Computed values

1. CuAgYMg in F$\bar{4}$3m, no. 216, neutral magnesium vacancy, 32-atom cell, chemical potentials of the pure elements: DFT (PBEsol) (remark: doubtful) defect formation enthalpy ΔH$_f$ 2.0 eV
2. SnRhZrLi in F$\bar{4}$3m, no. 216: N12 electron band mass 2.43 m_0
3. ε-diindium trisulfide: hybrid DFT (HSE06) calculated minimum direct band gap 1.685 eV [experiment: In2S3 (β, I41/amd): smallest direct gap = 2.03 eV (300 K, optical)]
4. AlGaBP$_3$ in P3m1, no. 156: hybrid DFT (HSE06) calculated largest spacing between adjacent energy levels near the Fermi level 1.636 eV, calculated gap between the highest occupied and lowest unoccupied levels 1.636 eV
5. InAlSb$_2$ in Amm2, no. 38: SOGGA (remark: doubtful: the cells may differ in a second way, such as a distortion that only some of them made, so their differences needn't come from the stated change) DOS within ~0.4 eV of E$_F$ 0.395 states/eV per atom
6. SrSiV$_2$O$_8$ in P$\bar{3}$, no. 147, (11$\bar{2}$0) face, thickness t = 7.9 Å: hybrid DFT (HSE06) (remark: doubtful: it includes the strain energy of another functional's geometry) surface formation energy 2.7 J m-2
7. RuCoAl2 in P4/mmm: LDA (VWN) DOS within ~0.4 eV of E$_F$ 0.713 states/eV per atom
8. barium magnesium tetrafluoride (BaMgF$_4$) in Cmc2$_1$, no. 36, (0 1 0) face, thickness t = 21.9 Å: hybrid DFT (HSE06) mean distance to the closest neighbouring atom 2.080 Å, extent of the slab's atomic coordinates along the surface normal 20.31 Å, shortest interatomic distance d$_{min}$ 1.928 Å
9. BeMg$_2$Hg$_2$Se$_3$Te$_2$ in Cm, no. 8: DFT-LDA (remark: doubtful: it includes the strain energy of another functional's geometry) excess enthalpy over a mechanical mixture of Cm Hg$_2$Be$_3$Se$_3$Te$_2$ and Cm Hg$_2$Mg$_3$Se$_3$Te$_2$ 25.22 meV atom⁻¹
10. Sn$_3$Cu$_2$Au in P$\bar{3}$m1, no. 164, substitutional indium impurity at the tin site (site 2 of 3), on 1 of 18 sublattice sites: DFT (r2SCAN) lattice parameter along the a axis 4.204 Å, lattice constant c 15.64 Å, avg. dopant–NN distance (6 neighbors) 2.780 Å, relative change in volume per atom -0.184 %
11. WVAsP in Pmn2$_1$, no. 31, (0 1 0) face, thickness t = 17.1 Å: DFT (PBEsol) DOS within ~0.2 eV of E$_F$ 0.588 states/eV per atom
12. dialuminum triselenide (Al$_2$Se$_3$) in Imm2, no. 44, (1 1 0) face, thickness t = 10.9 Å: hybrid DFT (HSE06) IP 6.9 eV